- Cr3 Fe2 K2 O9 (P-3m1), element: K: r2SCAN+U average K insertion potential 1.86 V